Calculated properties

Zr4CoIr3Sb4 [P-43m]
functional: LDA
lowest zone-centre optic mode frequency (negative when imaginary): 102.3 cm-1

BC8 silicon, (001) in-plane biaxial strain of +2%, no out-of-plane cell relaxation
functional: EDIP (force field)
lowest zone-centre optic mode frequency (negative when imaginary): 97.11 cm-1

Al2 K1 Na1 Te4 [I422], ε_[001] = -3%, uniaxial
functional: GGA-PBEsol
lowest zone-centre optic mode frequency (negative when imaginary): 46.26 cm-1

Cu1 O2 Zn1 [P3m1]
functional: GGA-PBEsol
lowest zone-centre optic mode frequency (negative when imaginary): 76.40 cm-1